La₂CoSe (Cmcm, orthorhombic)
functional: r²SCAN+rVV10
mean Bader basin volume (La): 25.9 Å³
mean Bader basin volume (Co): 25.3 Å³
mean Bader basin volume (Se): 32.1 Å³

ScVAl (Imma)
functional: DFT-r2SCAN
mean Bader basin volume (Sc): 12.8 Å³
mean Bader basin volume (V): 19.0 Å³
mean Bader basin volume (Al): 22.7 Å³

UCm₂N₄ (Pbam, orthorhombic)
functional: DFT-r2SCAN
calculated band gap: 1.29 eV

ZrFeGa (Imma, orthorhombic)
functional: DFT-r2SCAN
field gradient Vzz (Zr): 2.32 ×10²¹ V/m²
field gradient's asymmetry (Zr): 0.80
quadrupole coupling size (Zr): 9.85 MHz
highest NQR line (Zr): 2.69 MHz
field gradient Vzz (Fe): -2.63 ×10²¹ V/m²
field gradient's asymmetry (Fe): 0.15

Cu₂Au₂Ga (C2/c, monoclinic)
functional: DFT-r2SCAN
permittivity at 633 nm (ε1): -17
permittivity at 633 nm (ε2): 11

melilite-type Y₂Be₂GeO₇
functional: r²SCAN shifted to the HSE06 gap
refractive index at 589 nm (across c): 1.86
refractive index at 589 nm (along c): 1.83

C₁₁H₁₄Cl₂O (P2₁, monoclinic)
functional: r²SCAN+rVV10
formation energy: -0.15 eV per atom

Ca₉Sn₅ (R-3, rhombohedral), 119Sn Mössbauer parameters
functional: DFT-r2SCAN
mean isomer shift against CaSnO3 or SnO2: 1.85 mm/s

Ca₈Pd₂Zn (Cm, monoclinic)
functional: DFT-r2SCAN
mean Bader charge (Ca): 1.09 e
mean Bader charge (Pd): -3.11 e
mean Bader charge (Zn): -2.50 e

CaLaSi₃ (Cmcm, orthorhombic)
functional: DFT-r2SCAN
formation energy: -0.65 eV per atom

Ni3Ir (Pmmn)
functional: DFT-r2SCAN
mean Bader charge (Ni): 0.17 e
mean Bader charge (Ir): -0.51 e

Bi₄Cu₃V₂O₁₄ (P-1, triclinic)
functional: DFT-r2SCAN
elastic constant (C11): 175 GPa
elastic constant (C12): 39.2 GPa
elastic constant (C13): 31.0 GPa
elastic constant (C22): 84.0 GPa
elastic constant (C23): 48.5 GPa
elastic constant (C33): 128 GPa

Sc2H4S (R-3m)
functional: DFT-r2SCAN
states at the Fermi level per eV per atom of its element (Sc 3d): 0.022
states at the Fermi level per eV per atom of its element (H 1s): 0.00
states at the Fermi level per eV per atom of its element (S 3p): 0.001

NbMo₃ (Fm-3m, cubic)
functional: DFT-r2SCAN
volume: 16.1 Å³ per atom

Fe11Ti5O24 (P1)
functional: r²SCAN+U
electrons per atom (filled shells, Fe 3d): 5.9
band centre from the valence band top (filled shells, Fe 3d): -5.40 eV
electrons per atom (filled shells, Ti 3d): 1.9
band centre from the valence band top (filled shells, Ti 3d): -4.87 eV
electrons per atom (filled shells, O 2p): 5.1
band centre from the valence band top (filled shells, O 2p): -4.31 eV

Ta₄Nb₃Mn (P4/mmm, tetragonal)
functional: DFT-r2SCAN
absorption of a small sphere in water (400 to 700 nm): 13 μm²/μm³
absorption of a small sphere in water (700 to 1350 nm): 4.5 μm²/μm³

NaTl₂US₄ (P2/m, monoclinic)
functional: r²SCAN+rVV10
mean electron effective mass: 8.10 electron masses

Hf₄ZrZn₅ (P4/mmm, tetragonal)
functional: DFT-r2SCAN
interband ε2 (3 eV): 14
interband ε2 (5 eV): 7.1

FrRa₂Zn₂F₉ (R3m, rhombohedral)
functional: DFT-r2SCAN
energy above hull: 15 meV/atom
density: 7.20 g/cm³
formation energy with spin-orbit coupling: -3.288 eV/atom

RbTl(SH)₂ (I4/m, tetragonal)
functional: DFT-r2SCAN
quadrupole coupling size (S): 27.3 MHz
highest NQR line (S): 13.7 MHz

NaCuPS₄ (I4/mcm, tetragonal)
functional: DFT-r2SCAN
mean Bader basin volume (Na): 10.3 Å³
mean Bader basin volume (Cu): 15.5 Å³
mean Bader basin volume (P): 10.0 Å³
mean Bader basin volume (S): 30.2 Å³

PSI (P2₁2₁2₁, orthorhombic)
functional: r²SCAN + SOC
r2SCAN gap with the coupling: 2.15 eV

Ag₂CmO₄ (C2/c, monoclinic)
functional: DFT-r2SCAN
electron mass (at 9° from the normal to the ab plane): 1.1 m_e
electron mass (at 9° from a): 1.5 m_e
electron mass (along b): 1.7 m_e

Zr₂BS MAX phase
functional: DFT-r2SCAN
absorption of a small sphere in water (400 to 700 nm): 15 μm²/μm³
absorption of a small sphere in water (700 to 1350 nm): 7.1 μm²/μm³

Sr2Pd6SiSb (C2/m)
functional: DFT-r2SCAN
formation energy: -0.69 eV per atom

Cr₂AsSe (P-6m2, hexagonal)
functional: DFT-r2SCAN
absorption of a small sphere in water (400 to 700 nm): 15 μm²/μm³
absorption of a small sphere in water (700 to 1350 nm): 8.1 μm²/μm³

Ba₂InTeO₆ (Fm-3m, cubic)
functional: DFT-r2SCAN
bulk modulus: 137 GPa

Er₄Si₂O₇S₃ (I4₁/amd, tetragonal)
functional: r²SCAN shifted to the HSE06 gap
refractive index at long wavelengths: 2.16
electronic permittivity: 4.65
refractive index at 589 nm: 2.22
birefringence at long wavelengths: 0.007
birefringence at 589 nm: 0.010
Abbe number: 24

Sn3F8 (P21/c)
functional: DFT-HSE06
calculated band gap: 4.50 eV

V5MnRu2 (I4/mmm), 99Ru Mössbauer spectrum
functional: DFT-r2SCAN
isomer shift against Ru metal (Ru): 0.13 mm/s
quadrupole coupling (Ru): -0.10 mm/s
field gradient Vzz (Ru): -1.27 ×10²¹ V/m²
field gradient's asymmetry (Ru): 0.00

Co3CrSe4 (P-43m)
functional: DFT-r2SCAN
bulk over shear modulus: 1.51
longitudinal sound speed: 3.54 km/s
transverse sound speed: 2.10 km/s
mean sound speed: 2.32 km/s
Debye temperature: 251 K
minimum lattice thermal conductivity: 0.57 W/(m K)

Ba3WN4 (Pbca)
functional: DFT-r2SCAN
formation energy: -1.14 eV per atom